[HSE06 ΔSCF] SiO2-on-Si3N4 structure, Si atom (bonded to 4 N at 1.66 to 1.74 Å; 3.1 Å from the defect's centre; 6.8 Å into the amorphous Si3N4 from the interface) at an N vacancy (charge -3; 4.6 Å into the amorphous Si3N4 from the interface) in a stack (remark: atoms' shifts narrowly missed their lab check; one small model of the interface; atoms move off their sites; the frozen core made Si's shifts 12% too large in test molecules): Si 2p core-level shift with respect to the mean binding energy in the interior of a-Si3N4 without the defect = -2.50 eV
[r2SCAN+rVV10] Ir(111) with 1.0 F per nm² on its terrace, etch step *Ir + *F → IrF(g) (the Ir is an adatom, and takes F from the terrace), 1.02 nm² cell (remark: not checked against measurements; the open-shell product is less sure): desorption energy of the volatile product = 4.94 eV, desorption energy of the gaseous product from its lowest adsorbed form found = 6.20 eV